Simulation summary

With PBEsol, we obtain for Ca3 Ga3 O14 Sn2 V1 (#150) an optical transition energy (median) of 6.365 eV. Calculations on chromium disulfide (#42) (lattice parameters set to VS<sub>2</sub> values) with r2SCAN+D3(BJ) yield an optical transition energy (median) of 2.119 eV. With r2SCAN, we obtain for Ag1 F4 Y1 (#123) an optical transition energy (median) of 12.14 eV. With HSE06+BSE, we obtain for Ca1 Hf1 O6 Pb2 (#216) an optical transition energy (median) of 6.506 eV. With mBJ, we obtain for Ag1 Ba1 P1 Se4 (#82) an optical transition energy (median) of 5.950 eV. Calculations on Mo1 O12 W3 (#107) with SCAN yield an optical transition energy (median) of 4.614 eV. Calculations on Tl3SeO3F3 (R3m) with mBJ yield an optical transition energy (median) of 7.469 eV. With PBEsol, we obtain for Al2 As3 In1 (#8) (atomic ordering with Imm2 symmetry) an optical transition energy (median) of 3.955 eV and a relative energy vs. Cc ordering of 1.300 meV/atom. With rev-vdW-DF2, we obtain for Ca2 H2 O3 (#164) (+1.6% [11-20] uniaxial strain) an optical transition energy (median) of 9.418 eV, a strain-induced change in total energy of 0.884 meV/atom and a uniaxial stress σ (positive in tension) of 1.741 GPa. Calculations on Br4 Cd1 Na2 (#65) (-2.25% strain along the [001] axis, no transverse cell relaxation) with mTASK yield an optical transition energy (median) of 11.85 eV. With rMS-RPBEl, we obtain for H6 Pd1 Sr1 (#166) an optical transition energy (median) of 5.521 eV. Calculations on Hf2 O6 Pb1 Sr1 (#51) (ordered Pmma structure with 67% unlike-atom pairs) with OFR2 yield an optical transition energy (median) of 6.947 eV. With PBEsol, we obtain for B2 Ga1 In4 P7 (#44) (under biaxial strain of +3% in the (010) plane, other dimensions fixed) an optical transition energy (median) of 3.679 eV, a strain-induced change in total energy of 18.48 meV/atom and an average in-plane stress (tensile positive) of 4.747 GPa. Calculations on Cl6 Ga1 In1 (#5) with r2SCAN+D3(BJ) yield an optical transition energy (median) of 9.381 eV. With CAM-B3LYP, we obtain for Pb3 Se3 Sn1 Te1 (#38) (remark: doubtful: the step to a band edge, which was taken from another method's bands, may not hold here) an optical transition energy (median) of 4.981 eV. With PBEsol, we obtain for SbGaO2Se (P4mm) (+1.5% biaxial strain in the (001) plane) an optical transition energy (median) of 4.134 eV, a strain-induced change in total energy of 5.106 meV/atom and an average in-plane stress (tensile positive) of 3.376 GPa. With mBJ, we obtain for cubic LAO an optical transition energy (median) of 9.734 eV. Calculations on MgSb2O6 (C2/m) with r2SCAN yield an optical transition energy (median) of 9.530 eV. With HSE06+BSE, we obtain for In1 S1 Sb1 Se2 (#156) an optical transition energy (median) of 3.326 eV. Calculations on Ba1 H1 Mg1 N1 (#186) with r2SCAN yield an optical transition energy (median) of 5.227 eV. Calculations on Hg1 Se3 Te3 Zn5 (#156) (external pressure of 0.5 GPa) with r2SCAN yield an optical transition energy (median) of 4.902 eV. Calculations on NaGaPH (P63mc) with r2SCAN yield an optical transition energy (median) of 5.048 eV. Calculations on Al4 As3 B2 N2 P1 (#1) (external pressure of 10 GPa) with r2SCAN yield an optical transition energy (median) of 5.504 eV. Calculations on PICl6 (P-421m) (at 8 GPa) with rev-vdW-DF2 yield an optical transition energy (median) of 6.379 eV.